DFT results

## NbRh5Si (P4/mmm), Fe-for-Rh substitution (Fe_{Rh}) (11-fold site), substitution level 1/20
GGA-PBEsol results
DOS near EF (about ±0.4 eV): 0.755 states/eV per atom
degree of spin polarisation around EF: -6.49 %
total spin moment per cell: 2.595 μ_B
maximum local spin moment: 2.475 μ_B

## RhHg2 (P4/mmm), neutral vacancy on the Rh sublattice (V_{Rh}), simulation box of 24 atoms
MS1 results
DOS near EF (about ±0.4 eV): 0.412 states/eV per atom

## V2Ir3Al (P4/mmm), Cd substituting for Al, 1 in 4
rev-vdW-DF2 results
DOS near EF (about ±0.4 eV): 0.832 states/eV per atom

## Fe2Pt5Ni3 (P4/mmm)
r2SCAN meta-GGA results
DOS near EF (about ±0.4 eV): 0.908 states/eV per atom
degree of spin polarisation around EF: -62.10 %
maximum local spin moment: 3.312 μ_B

## Sc5GeSeS4 (C2/m)
DFT-LDA results
DOS near EF (about ±0.4 eV): 0.227 states/eV per atom

## Ta4AlGe (I422), neutral Ta vacancy, 24-atom cell
optB88-vdW results
DOS near EF (about ±0.4 eV): 0.590 states/eV per atom

## B11 TiAu (P4/nmm), Pt-for-Au substitution (Pt_{Au}), substitution level 1/16
OFR2 results
DOS near EF (about ±0.4 eV): 0.600 states/eV per atom

## Ta2W2Mo (R-3m), vanadium-for-W substitution, substitution level 1/14
r2SCAN meta-GGA results
DOS near EF (about ±0.4 eV): 0.611 states/eV per atom

## Ni7Au2 (P-31m), neutral vacancy on the Ni sublattice (V_{Ni}) (next to 6 Au and 6 Ni), simulation box of 27 atoms
GGA-PBEsol results
DOS near EF (about ±0.4 eV): 1.455 states/eV per atom
degree of spin polarisation around EF: -63.71 %
total spin moment per cell: 11.89 μ_B
maximum local spin moment: 0.687 μ_B

## La2AuSb4 (P-4m2)
MVS results
DOS near EF (about ±0.4 eV): 0.387 states/eV per atom

## Pt5Se7Te3 (P1), Sb-for-Te substitution (Sb_{Te}) (site 3 of 3), substitution level 1/6
rVV10 results
DOS near EF (about ±0.4 eV): 0.317 states/eV per atom

## Pd12Ag3Cu (P4/mmm), neutral Ag-on-Pd antisite (site 5 of 5), 32-atom cell
GGA-PBEsol results
DOS near EF (about ±0.4 eV): 0.929 states/eV per atom

## D019 MoIr3
HSE06 hybrid DFT results
DOS near EF (about ±0.4 eV): 0.470 states/eV per atom

## Ti2Co3Sn2 (R3m), Cu-for-Co substitution (Cu_{Co}) (site 3 of 3), substitution level 1/12
r2SCAN meta-GGA results
DOS near EF (about ±0.4 eV): 0.518 states/eV per atom
degree of spin polarisation around EF: 12.31 %
total spin moment per cell: 5.97 μ_B
maximum local spin moment: 1.329 μ_B

## Sc2TiN3 (I4/mmm), P-for-N substitution (P_{N}) (next to 5 Sc and 1 Ti), substitution level 1/15
SCAN+rVV10 results
DOS near EF (about ±0.4 eV): 0.236 states/eV per atom

## La2RhBi4 (P-4m2)
BEEF-vdW results
DOS near EF (about ±0.4 eV): 0.747 states/eV per atom

## Y2CoIn8 (Cmmm), Hf-for-Y substitution (Hf_{Y}), substitution level 1/6
AM05 results
DOS near EF (about ±0.4 eV): 0.422 states/eV per atom

## Sr6RhPt (P-31c), Al-for-Pt substitution (Al_{Pt}), substitution level 1/4
DFT-LDA results
DOS near EF (about ±0.4 eV): 0.702 states/eV per atom

## A15 V3Ir, Pb-for-vanadium substitution (Pb_{V}), substitution level 1/24
DFT-LDA results
DOS near EF (about ±0.4 eV): 0.865 states/eV per atom

## YIrGe (Pnma), neutral vacancy on the Ge sublattice (V_{Ge}), simulation box of 24 atoms
GGA-PBEsol results
DOS near EF (about ±0.4 eV): 0.515 states/eV per atom

## SnMoSe3Te (P3m1)
HSE06 hybrid DFT results
DOS near EF (about ±0.4 eV): 0.098 states/eV per atom

## MoN (molybdenum mononitride) (P63/mmc)
GGA-PBEsol results
DOS near EF (about ±0.4 eV): 0.411 states/eV per atom

## Ca3TaO6 (R-3)
HSE06 hybrid DFT results
DOS near EF (about ±0.4 eV): 0.690 states/eV per atom

## L21 DyAu2In
r2SCAN meta-GGA results
DOS near EF (about ±0.4 eV): 1.339 states/eV per atom
degree of spin polarisation around EF: -72.42 %
maximum local spin moment: 4.669 μ_B